When a free-standing Hf₀.₅Zr₀.₅O₂ slab (parent phase: monoclinic P21/c, orientation: (001), cation layers: 2) (hafnium and zirconium occupying alternate planes, 2 H₂O added to each face of the 27 Å² cell) is calculated with PBEsol on r2SCAN+rVV10 geometries (remark: not checked against measurements; sensitive to the arrangement of H), the absolute vacuum-level difference between the two surfaces is 0.12 eV.
When a free-standing (001) film of 6 cation layers cut from tetragonal (P42/nmc) HfO2 (indexed on a 3.6 × 3.6 × 5.2 Å cell, with 4 H2O taken up on each face per 25 Å² cell) is calculated with LDA on r2SCAN+rVV10 geometries (remark: not checked against measurements; it may have no barrier to the lower form; some molecules are loosely bound and turn easily; sensitive to the arrangement of H; only metastable), the absolute vacuum-level difference between the two surfaces is 0.01 eV.
We ran PBEsol on r2SCAN+rVV10 geometries on a free-standing (001) slab of tetragonal (P42/nmc) ZrO₂ with 6 cation layers (indexed in a 3.6 × 3.6 × 5.2 Å basis, double-sided NH₃ adsorption, 1 per side per 26 Å² cell) (remark: not checked against measurements; the film left that phase as it relaxed, and what it became depends on the search; sensitive to the arrangement of H) and found that its absolute vacuum-level difference between the two surfaces is 0.00 eV.
We ran r2SCAN on r2SCAN+rVV10 geometries on a free-standing (110) film of 4 cation layers cut from α-PbO2-type (Pbcn) GeO2 (indexed on a 4.3 × 5.3 × 4.8 Å cell, with 3 H2O taken up on each face per 33 Å² cell) (remark: not checked against measurements; some molecules are loosely bound and turn easily; sensitive to the arrangement of H) and found that its absolute vacuum-level difference between the two surfaces is 0.01 eV.